DFT results

| Crystal | Space group | Case | Theory | Remark | Result |
|---|---|---|---|---|---|
| monoclinic Ga4AlP2BiSb2 | Cm, no. 8 | - | HSE12s | - | V/N 25.6 A^3/atom |
| trigonal ZnCdMgSe3 | P3m1, no. 156 | - | SCAN | - | hole effective mass (harmonic mean over directions) 0.367 m0 |
| tetragonal Pb5C4Ge | I-4, no. 82 | - | r2SCAN meta-GGA | - | density of states N(E) averaged over approximately E_F ± 0.2 eV 0.030 states/eV per atom |
| LuTaN2O | Ima2 | - | DFT (PBEsol) | without LO-TO splitting | ω_max(Γ) 911 cm⁻¹ |
| trigonal SnGe7C4 | P3m1, no. 156 | - | BLYP | - | V/N 17.5 A^3/atom |
| PbRuTeO6 | P312 | -1% biaxial strain in the (0001) plane | SOGGA | - | maximum spin magnetic moment on a single atom 1.381 Bohr magnetons; E(ε) − E(0) 2.475 meV per atom; mean in-plane normal stress in the tension-positive convention -2.666 GPa |
| orthorhombic AlCuAu | Ama2, no. 40 | - | PET-MAD-S 1.6 (machine-learned potential) | without LO-TO splitting | ω_max(Γ) 266 cm⁻¹ |
| Li4NI | R-3m | - | LAK | - | V/N 16.0 A^3/atom |
| tetragonal ZrTaTi2N4 | I4/mmm, no. 139 | in the Ti2TaNbN4 lattice | DFT (PBEsol) | - | ρ_ab (phonon-limited, 300 K) 18.67 μΩ-cm; c-axis electron-phonon resistivity at 300 K 17.67 μΩ-cm; e-ph coupling constant 0.995; conduction-electron mean free path at 300 K 3.142 nm |
| NbAuAl2 | P4/mmm | - | HSE06 hybrid DFT | - | V/N 16.1 A^3/atom |
| orthorhombic NbAlO4 | Cmmm, no. 65 | - | HSE06 hybrid DFT | - | lattice constant a 6.357 Å; length of lattice vector b 6.489 Å; c-axis lattice parameter 2.976 Å; mass density 4.974 g/cm3; mean nearest-neighbor separation 1.938 Å |
| monoclinic TiHf2Se4S2 | C2/m, no. 12 | - | rVV10 | doubtful: the cell and its end members may not have kept one structure | ΔE_mix vs. C2/m Hf2TiS6 and C2/m Hf2TiSe6 -4.537 meV per atom |